According to r²SCAN0, orthorhombic silica (Ama2) has a magnetization M of 0.00 μB per atom.
According to r²SCAN, triclinic Cs3NiO5Te (P-1) has a magnetization M of 0.10 μB per atom.